First-principles data

| formula | symmetry | case | theory | remark | result |
|---|---|---|---|---|---|
| Be$_2$GeN$_4$Si | I$\bar{4}$ | at 600 K | r2SCAN meta-GGA | - | lattice thermal conductivity (a) 34 W/(m K); lattice thermal conductivity (b) 34 W/(m K); lattice thermal conductivity (c) 41 W/(m K) |
| ZnNi2F6 | P42/mnm | at 600 K | r2SCAN+U | - | lattice thermal conductivity (a) 4.5 W/(m K); lattice thermal conductivity (b) 4.5 W/(m K); lattice thermal conductivity (c) 6.3 W/(m K) |
| braunite (Mn$_7$O$_{12}$Si) | - | at 600 K | r2SCAN+U | - | lattice thermal conductivity (a) 2.1 W/(m K); lattice thermal conductivity (b) 2.1 W/(m K); lattice thermal conductivity (c) 2.4 W/(m K) |
| Al$_2$GeS | I$\bar{4}$2d | at 600 K | r2SCAN meta-GGA | - | lattice thermal conductivity 7.6 W/(m K); isotopically pure lattice thermal conductivity 7.7 W/(m K); lattice thermal conductivity in 100 nm grains 4.2 W/(m K); lattice thermal diffusivity 4.1 mm²/s; isochoric heat capacity 1.83 MJ/(m³ K); heat capacity weighted anharmonic linewidth percent of frequency 1.9 |
| AlPS$_4$ (aluminium thiophosphate) | P$\bar{4}$2c | at 300 K | r2SCAN+rVV10 | - | lattice thermal conductivity 4.6 W/(m K); isotopically pure lattice thermal conductivity 4.7 W/(m K); lattice thermal conductivity in 100 nm grains 4.0 W/(m K); lattice thermal diffusivity 3.3 mm²/s; isochoric heat capacity 1.41 MJ/(m³ K); heat capacity weighted anharmonic linewidth percent of frequency 1.9 |
| GaMnSe$_3$ | Pnma | at 600 K | r2SCAN meta-GGA | metallic, and in good metals electrons carry most of the heat; the lattice part leaves out scattering by electrons, so may be too high | lattice thermal conductivity (a) 0.68 W/(m K); lattice thermal conductivity (b) 2.1 W/(m K); lattice thermal conductivity (c) 0.68 W/(m K) |
| Ba$_2$Cl$_2$NiO$_{10}$Te$_4$ | P$\bar{1}$ | at 300 K | r2SCAN+U | - | lattice thermal conductivity 1.7 W/(m K); isotopically pure lattice thermal conductivity 1.7 W/(m K); lattice thermal conductivity in 100 nm grains 1.4 W/(m K); lattice thermal diffusivity 0.94 mm²/s; isochoric heat capacity 1.83 MJ/(m³ K); heat capacity weighted anharmonic linewidth percent of frequency 3.0 |
| BaO$_4$Tm$_2$ | Pnma | at 600 K | r2SCAN meta-GGA | - | lattice thermal conductivity 3.5 W/(m K); isotopically pure lattice thermal conductivity 3.5 W/(m K); lattice thermal conductivity in 100 nm grains 2.8 W/(m K); lattice thermal diffusivity 1.3 mm²/s; isochoric heat capacity 2.66 MJ/(m³ K); heat capacity weighted anharmonic linewidth percent of frequency 4.6 |
| LiO$_2$V | C2/m | at 600 K | r2SCAN+U | - | lattice thermal conductivity 5.1 W/(m K); isotopically pure lattice thermal conductivity 5.2 W/(m K); lattice thermal conductivity in 100 nm grains 4.6 W/(m K); lattice thermal diffusivity 1.2 mm²/s; isochoric heat capacity 4.30 MJ/(m³ K); heat capacity weighted anharmonic linewidth percent of frequency 6.2 |
| Co$_3$MgNiO$_8$ | R$\bar{3}$m | at 600 K | r2SCAN+U | - | lattice thermal conductivity 9.0 W/(m K); isotopically pure lattice thermal conductivity 9.0 W/(m K); lattice thermal conductivity in 100 nm grains 6.6 W/(m K); lattice thermal diffusivity 2.5 mm²/s; isochoric heat capacity 3.63 MJ/(m³ K); heat capacity weighted anharmonic linewidth percent of frequency 2.1 |
| Ca$_3$NaO$_6$Ru | R$\bar{3}$c | at 600 K | r2SCAN meta-GGA | - | lattice thermal conductivity (a) 2.4 W/(m K); lattice thermal conductivity (b) 2.4 W/(m K); lattice thermal conductivity (c) 2.9 W/(m K) |
| O$_6$Sb$_2$W | P2$_1$ | at 300 K | r2SCAN meta-GGA | - | lattice thermal conductivity 2.3 W/(m K); isotopically pure lattice thermal conductivity 2.3 W/(m K); lattice thermal conductivity in 100 nm grains 1.9 W/(m K); lattice thermal diffusivity 1.0 mm²/s; isochoric heat capacity 2.25 MJ/(m³ K); heat capacity weighted anharmonic linewidth percent of frequency 2.5 |